Within r²SCAN ΔSCF on HSE06 geometries, an O atom (bonded to 3 Hf at 1.99 to 2.04 Å; 5.8 Å into the amorphous HfO2 from the interface) in a stack of amorphous InGaZnO4 with an amorphous HfO2 overlayer (remark: atoms' shifts narrowly missed their lab check; one small model of the interface; the band offset between the layers probably has the wrong sign) is found to have an O 1s BE shift (reference: mean peak position inside the amorphous InGaZnO4 film) of -0.51 eV.

Within HSE06 ΔSCF on r²SCAN geometries, an O atom (neighbours Ga at 1.84 Å (which has 4 O), Ga at 1.96 Å (5 O), Ga at 2.04 Å (4 O); 2.48 Å from the defect) at an O vacancy (charge 0; the missing O was bonded to 3 Ga; nearest metals Ga at 1.4 Å, Ga at 1.6 Å, Ga at 2.1 Å, Ga at 3.0 Å and Ga at 3.4 Å) in amorphous Ga2O3 (remark: not checked against measurements; a learned potential made the glass) is found to have an O 1s binding energy relative to the average for oxygen in the defect-free film of -0.12 eV.

Within LAK ΔSCF on r²SCAN geometries, an O atom (neighbours Ga at 1.82 Å (which has 4 O), Zn at 1.92 Å (4 O), In at 2.19 Å (6 O)) in amorphous oxide with a metal composition of In:Ga:Zn = 1:1:4 (no defects, quench #2) (remark: not checked against measurements; a learned potential made the glass) is found to have an O 1s binding energy relative to the average for oxygen in the defect-free film of 0.00 eV.

Within PBEsol ΔSCF on HSE06 geometries, an O atom (bonded to 1 Al at 1.74 Å and 2 Hf at 1.99 to 2.76 Å; 3.2 Å from the defect's centre; 1.3 Å into the amorphous Al2O3 from the interface) at an O vacancy (charge -2; 0.5 Å into the amorphous Al2O3 from the interface) in a stack of amorphous HfO2 on amorphous Al2O3 (remark: atoms' shifts narrowly missed their lab check; one small model of the interface) is found to have an O 1s CLS vs. the same atom with the defect absent of -0.59 eV, an initial-state component of the O 1s CLS vs. the same atom in the defect-free cell of -0.53 eV and a final-state contribution to the O 1s core-level shift relative to the same atom without the defect of -0.06 eV.

An O atom (bonded to 2 Si at 1.59 to 1.60 Å with an angle of 162°; 3.4 Å from the defect's centre; 1.9 Å into the amorphous SiO2 from the interface at the C face (000-1) of 4H-SiC) at a C dangling bond (backed by three Si) with added F (charge 0; at the interface at the C face (000-1) of 4H-SiC) in a stack of SiO2 on the {0001} faces of 4H-SiC (structural model 3) was studied in HSE06 ΔSCF (remark: atoms' shifts narrowly missed their lab check; one small model of the interface), where its O 1s binding energy shift relative to the average inside the defect-free amorphous SiO2 equals -0.34 eV.

An O atom (of a hydroxyl; neighbours In at 2.15 Å (which has 6 O), In at 2.17 Å (6 O), Zn at 2.25 Å (5 O); H at 0.970 Å; 0.97 Å from the defect) at interstitial H (charge -1; as a hydroxyl; nearest metals In at 2.6 Å, In at 2.6 Å, Ga at 2.7 Å, Zn at 2.8 Å and In at 3.1 Å) in amorphous In-Ga-Zn oxide (In:Ga:Zn = 3:1:2) was studied in LAK ΔSCF on r²SCAN geometries (remark: a learned potential made the glass; it may ionize in a larger cell; metals trap two of the electrons, and in HSE06 such forms are almost never as stable as charge +1; without the cell's charged background, about 0.2 eV higher per unit of positive charge), where its O 1s binding energy relative to the average for oxygen in the defect-free film equals 1.64 eV.

An O atom (of a hydroxyl; neighbours Zn at 2.08 Å (which has 5 O), In at 2.27 Å (6 O), In at 2.32 Å (6 O); H at 0.971 Å; 0.97 Å from the defect) at interstitial H (charge +1; as a hydroxyl; nearest metals Zn at 2.4 Å, In at 2.5 Å, In at 2.8 Å, Ga at 2.9 Å and Zn at 2.9 Å) in amorphous In-Ga-Zn oxide (In:Ga:Zn = 1:3:2) was studied in HSE06 ΔSCF on r²SCAN geometries (remark: a learned potential made the glass; without the cell's charged background, about 0.2 eV higher per unit of positive charge), where its O 1s binding energy relative to the average for oxygen in the defect-free film equals 1.62 eV.

An O atom (neighbours Zn at 1.88 Å (which has 4 O), Zn at 1.98 Å (4 O), Zn at 2.05 Å (4 O), In at 2.28 Å (6 O)) in a-In-Zn-O (cation ratio In:Zn = 1:3) (no defects, quench #3) was studied in HSE06 ΔSCF on r²SCAN geometries (remark: not checked against measurements; a learned potential made the glass), where its O 1s binding energy relative to the average for oxygen in the defect-free film equals -0.22 eV.

An O atom (bonded to C, and to Al of the surface; one of 2 alike) of intact adsorbed CO2 on bare α-Al2O3(0001) (coverage 0.73 per nm²) was studied in HSE06 ΔSCF on r²SCAN+rVV10 geometries (remark: not checked against measurements), where its O 1s core-level shift with respect to C-bound O in gaseous CO2 equals -3.25 eV.

An O atom (neighbours Ga at 1.85 Å (which has 5 O), In at 2.03 Å (4 O), In at 2.14 Å (6 O)) in amorphous oxide with a metal composition of In:Ga:Zn = 4:1:1 (no defects, quench #2) was studied in LAK ΔSCF on r²SCAN geometries (remark: not checked against measurements; a learned potential made the glass), where its O 1s binding energy relative to the average for oxygen in the defect-free film equals 0.07 eV.

Within LAK ΔSCF on r²SCAN geometries, an O atom (neighbours In at 2.07 Å (which has 5 O), In at 2.11 Å (5 O), In at 2.18 Å (6 O)) in amorphous oxide with a metal composition of In:Ga:Zn = 2:1:1 (no defects, quench #1) (remark: not checked against measurements; a learned potential made the glass) is found to have an O 1s binding energy relative to the average for oxygen in the defect-free film of -0.49 eV.

Within HSE06 ΔSCF on r²SCAN geometries, an O atom (neighbours In at 2.13 Å (which has 5 O), In at 2.24 Å (5 O), In at 2.29 Å (5 O), In at 2.52 Å (6 O); 2.71 Å from the defect) at an O vacancy (charge +2; the missing O was bonded to 3 In; nearest metals In at 2.2 Å, In at 2.4 Å, In at 2.6 Å, In at 3.2 Å and In at 3.6 Å) in In2O3 in the amorphous phase (remark: not checked against measurements; a learned potential made the glass; without the cell's charged background, about 0.2 eV higher per unit of positive charge) is found to have an O 1s binding energy relative to the average for oxygen in the defect-free film of 0.23 eV.